DFT results

1. tetragonal OsLaGe3 [I4mm]: optB88-vdW+U average volume per atom 21 A^3/atom
2. cubic TaBaO3 [Pm-3m]: GGA-PBEsol average volume per atom 14 A^3/atom